{"formula": "extra Ag atom at an interstitial site near the amorphous Al₂O₃/amorphous InGa₃Zn₂O₈ interface", "case": "1.5 Å into amorphous InGa₃Zn₂O₈ from interface 2, bonded to 4 O at charge +3 and to 3 O + 1 Zn at charge +1", "xc": "r²SCAN", "remark": "one site in one model; a metastable level in HSE06; the glass itself may hold the carrier; includes a wider rearrangement of the stack; the defect moves or rebonds away from this site; not converged with the cell's size", "thermodynamic transition level ε(+3/+1) relative to the valence band maximum of amorphous InGa₃Zn₂O₈ [eV]": 0.12}
{"formula": "HfC", "sg": "Fm3̄m", "case": "vacancy-mediated migration of Ge, substitutional on the C site, paired with V_C", "xc": "r²SCAN", "μ(Ge) in the lowest-energy state [μB]": 0, "relaxation volume Ω_rel of the lowest-energy state [Å3]": 13.8, "shortest Ge–Hf interatomic distance in the most stable configuration [angstrom]": 2.47}
{"formula": "Al(acac)* → Al* + acac* on the Pt(111) surface", "case": "acac: acetylacetonate", "xc": "optB88-vdW//rev-vdW-DF2", "remark": "this method puts whole depositions too far uphill", "reaction energy for separately adsorbed reactants and products [eV]": 2.29}
{"formula": "initially bare Si(100), with buckled dimers (p(2×2)), after adding 13.5 F per nm²", "case": "one impact of a neutral 50 eV Ar atom, incident along the normal, aimed at a point 0.1 Å from the middle of the widest gap between the top atoms, on a line that passes 1.44 Å from F 0.5 Å below the top and 0.89 Å from Si 3.5 Å below the top, slab at 0 K, at the moment of the greatest force on the projectile", "xc": "r²SCAN", "remark": "not checked against measurements; one trajectory, not a mean", "relative potential energy (reference: substrate at rest, projectile far from the surface) [eV]": 24.05}
{"formula": "gaseous AlBr3(NCMe)", "case": "name: (acetonitrile)tribromoaluminium", "xc": "G0W0@ωB97X-D3(BJ)//ωB97X-D3(BJ)", "remark": "not checked against measurements", "BE of occupied level 2 (levels counted from the highest, degeneracies grouped) [eV]": 10.2, "BE of occupied level 3 (levels counted from the highest, degeneracies grouped) [eV]": 10.6, "BE of occupied level 4 (levels counted from the highest, degeneracies grouped) [eV]": 11.8, "BE of occupied level 5 (levels counted from the highest, degeneracies grouped) [eV]": 13.4, "BE of occupied level 6 (levels counted from the highest, degeneracies grouped) [eV]": 15.0, "BE of occupied level 7 (levels counted from the highest, degeneracies grouped) [eV]": 17.9}
{"formula": "β-Ga2O3", "sg": "C2/m", "case": "Ca on Ga's site next to Zn on Ga's site, charge -1, spin 1/2, on the Ga site with 4 O at a mean 1.84 Å and the Ga site with 6 O at a mean 2.00 Å, about C1 symmetry", "xc": "DD-PBE0 on HSE06 geometries", "total spin population on the Ca atoms [electrons]": 0.00, "total spin population on the Ga atoms [electrons]": -0.01, "total spin population on the O atoms [electrons]": 1.01, "total spin population on the Zn atoms [electrons]": 0.01}
{"formula": "oxidation of the Si-Si bond in the silicon cluster model SiH₂F-SiH₃ by aqueous H₂O₂/HF", "case": "+3 explicit H2O, [preassociated etchant] = 1 M, one-step oxidation", "xc": "PBE0-D3(BJ)/SMD//B3LYP-D4", "remark": "this method missed its lab check", "ΔG(separated reactants → reactant complex) at 25 °C [kJ/mol]": 23.2, "ΔG‡ relative to separated reactants for 3 Si-O bonds forming, Si-Si bond breaking, O-O bond breaking and 4 H transfers, 25 °C [kJ/mol]": 67.4, "Gibbs free energy change from the separated reactants to the product complex at 25 °C [kJ/mol]": -496.5}
{"formula": "CH₃CH₂OH adsorbed on an Ir(111) slab already carrying 2.5 Me-amd per nm²", "case": "1.61 nm² cell, Me-amd: N,N'-dimethylacetamidinate", "xc": "rev-vdW-DF2", "remark": "this method missed its lab check on clean surfaces", "adsorption energy (negative values indicate binding) [eV]": -0.79}
{"formula": "monoclinic HfO₂", "sg": "P2₁/c", "case": "S substitutional on O next to Cu in an interstitial position (S(O)–Cuᵢ), charge 0, spin 1/2, on the O site with 3 Hf at a mean 2.08 Å, about C1 symmetry, nucleus: Hf with 7 O at 2.08 to 2.28 Å and 1 Cu at 2.65 Å, 2.65 Å from the atom with the most spin", "xc": "HSE06", "remark": "hardly checked against measurements for such a metal; this charge is never the stable one; the orbital term is left out, and may be large; the isotropic part lacks core polarization", "smallest-magnitude principal value of the ¹⁷⁷Hf hyperfine tensor [MHz]": 21.5, "¹⁷⁷Hf A-tensor eigenvalue of intermediate magnitude [MHz]": 24.9, "¹⁷⁷Hf A-tensor eigenvalue of largest magnitude [MHz]": 49.2}
{"formula": "the reaction SiHCH3* → CH3* + SiH* on Mo/Si-terminated tetragonal MoSi2(110)", "xc": "harmonic transition-state theory on RPBE//rev-vdW-DF2", "200 °C forward rate constant, log10(k/s⁻¹)": 0.3, "300 °C forward rate constant, log10(k/s⁻¹)": 2.5, "400 °C forward rate constant, log10(k/s⁻¹)": 4.0, "base-10 logarithm of the per-site reverse rate constant in s⁻¹ at 300 °C and unit coverages": 9.7}
{"formula": "H segregant at the Σ11 (332)[11̄0] STGB in fcc Cu", "case": "solute concentration at the boundary of 1 atom/1.20 nm²", "xc": "PBEsol", "remark": "the same calculation in r2SCAN missed its lab check", "ΔE_seg for the lowest-energy segregation site, bulk Cu interstitial reference (negative = attractive) [eV]": -0.11}
{"formula": "(001)Si/Si₃N₄ structure", "case": "N atom (bonded to 3 Si at 1.76 to 1.82 Å; 3.6 Å from the defect's centre; 0.3 Å into the amorphous Si3N4 from the interface) at an N vacancy with added H (charge 0; 0.3 Å into the amorphous Si3N4 from the interface) in a stack", "xc": "HSE06", "remark": "one small model of the interface; atoms move off their sites", "ground-state N partial charge from intrinsic atomic orbitals [e]": -1.00}
{"formula": "amorphous In2O3", "case": "O atom (bonded to 3 In; 3.18 Å from the defect) at an O vacancy (charge 0; the missing O was bonded to 4 In; nearest metals In at 1.8 Å, In at 1.9 Å, In at 2.2 Å, In at 2.9 Å and In at 3.5 Å)", "xc": "LAK on r2SCAN geometries", "remark": "such values missed their lab check; a learned potential made the glass; it may ionize in a larger cell", "oxygen-17 quadrupolar coupling C_Q [MHz]": 4.96}
{"formula": "layered hexagonal (held flat) Al0.67Sc0.33N with C on 2.08% of the anion sites and O on 2.08% of the anion sites", "case": "zero pressure, one Al₃₂Sc₁₆CN₄₆O SQS", "xc": "r²SCAN", "remark": "not checked against measurements", "E − E_wz [meV per formula unit]": 90.8}
{"formula": "bare Ru(0001) surface", "case": "band of the symmetric N-H stretch of NH2 bonded to two Ru (2 modes per cell) at the reacting site after the step N2H4 → NH2* + NH2* (N2H4 dissociates at its N-N bond), lateral cell size 1.0 nm²", "xc": "PBEsol", "remark": "not checked against measurements; the product may have lower forms", "per-cell infrared absorption intensity for light polarized normal to the surface [km/mol]": 1.3}
{"formula": "reaction Al(CH3CH(CH2)CH3)2(acac)* → Al(CH3CH(CH2)CH3)(acac)* + CH3CH(CH2)CH3* on Al/Cu-terminated η2-CuAl(001) (axes b < c < a)", "case": "acac: acetylacetonate", "xc": "rev-vdW-DF2", "Al-C bond length in the transition state (breaking bond) [angstrom]": 2.30, "abs(ν_imag) at the TS, rigid slab [cm⁻¹]": 116, "q_Bader(ads) at the TS [e]": -1.76, "zero-point energy contribution to the forward activation barrier [eV]": -0.03}